First-principles data

r2SCAN run on Ga₄Mn₃ in C2/m, no. 12 finished: volume = 16 Å³/atom
r2SCAN0 run on Na₂O₇Te₂ in Imma, no. 74 finished: volume = 12 Å³/atom